First-principles data

With SevenNet-0 (machine-learned potential), we obtain for Zr5VC6 (space group C2/m) a bulk modulus of 252 GPa.
Calculations on Pt5AgSi (space group P4/mmm) with SG4 yield a bulk modulus of 236 GPa.
With r2SCAN+rVV10, we obtain for SnIn4Se7 (space group P-3m1) a bulk modulus of 39 GPa.
Calculations on Sr3Mg2Ag2As4 (space group P-3m1) with r²SCAN yield a bulk modulus of 55 GPa.
With PET-OMat-S (machine-learned potential), we obtain for ZrRe2Pd9 (space group P4/mmm) a bulk modulus of 183 GPa.
With PBEsol, we obtain for HfSiTe (space group P4/nmm) (in the unit cell of HfSiSe) a bulk modulus of 180 GPa.
Calculations on CdZrF6 (space group R-3) with CHGNet 0.3.0 (machine-learned potential) (remark: doubtful: the cell is unstable against strain in DFT) yield a bulk modulus of 7 GPa.
Calculations on Mg4CdHgCu2Se8 (space group Pm) with PET-MAD-S 1.6 (machine-learned potential) yield a bulk modulus of 50 GPa.
Calculations on K2PtC6N6 (space group P-31m) with PBEsol yield a bulk modulus of 16 GPa.
Calculations on LiNbPtZn (space group F-43m) with r²SCAN yield a bulk modulus of 162 GPa.
With SevenNet-0+D3(BJ) (machine-learned potential), we obtain for Ba2TiOS3 (space group Immm) (in the unit cell of Ba2HfOS3) a bulk modulus of 47 GPa.
Calculations on TiPd7 (space group Fm-3m) (3 GPa) with SevenNet-l3i5 (machine-learned potential) yield a bulk modulus of 208 GPa.
Calculations on B7NP6 (space group R3m) with MACE-MPA-0 (machine-learned potential) yield a bulk modulus of 166 GPa.
In experiments on Al (Fm-3m), the bulk modulus is 70 GPa. With EAM (force field), we obtain for fcc Al a bulk modulus of 81 GPa.
Calculations on Ba2RuMgN (space group P4/mmm) with SevenNet-0 (machine-learned potential) yield a bulk modulus of 45 GPa.
Calculations on Zr3PtNiCuAl3 (space group P-6) with EAM (force field) yield a bulk modulus of 112 GPa.